Calculations on Nb2CN (space group P4/mmm) with vdW-DF-cx yield a near-Fermi-level density of states (DOS, window half-width ≈ 0.4 eV) of 0.413 states/eV per atom. With GGA-PBEsol, we obtain for Ta₂TiW (space group C2/c) a near-Fermi-level density of states (DOS, window half-width ≈ 0.4 eV) of 1.256 states/eV per atom and an energy difference ΔE with respect to the C2/m arrangement having 44% dissimilar-atom pairs of -0.495 meV per atom. With GGA-PBE, we obtain for AuGaGeTe₄ (space group Ama2) a near-Fermi-level density of states (DOS, window half-width ≈ 0.4 eV) of 0.495 states/eV per atom and a relative energy E_rel (reference: I4̄ ordering) of 68.75 meV per atom. Calculations on Ge₃Ta₅ (space group I4/mcm) (+1% biaxial strain in the (001) plane) with revPBE yield a near-Fermi-level density of states (DOS, window half-width ≈ 0.4 eV) of 0.383 states/eV per atom.